| Crystal | Space group | Method | Result |
|---|---|---|---|
| Sr2(NO3)(OH)3 | P-62m | r2SCAN shifted to the HSE06 gap | refractive index at long wavelengths 1.65; electronic permittivity 2.72; refractive index at 589 nm 1.67; birefringence at long wavelengths 0.129; birefringence at 589 nm 0.139; Abbe number 51 |
| Rb4LaAc3S8 | R-3m | r2SCAN+rVV10 | mean Bader charge (Rb) 0.80 e; mean Bader charge (La) 1.94 e; mean Bader charge (Ac) 2.06 e; mean Bader charge (S) -1.42 e |